Calculations on Ti₅SbP₂ in I4/mcm, no. 140 with DFT (PBEsol) yield a density of states within about 0.4 eV of the Fermi level of 0.657 states/eV per atom.
Calculations on the (010) HfPt₃Pd₄ surface in Immm, no. 71 (4.0 Å thick film) with DFT (PBEsol) yield a calculated band gap of 0.0 eV.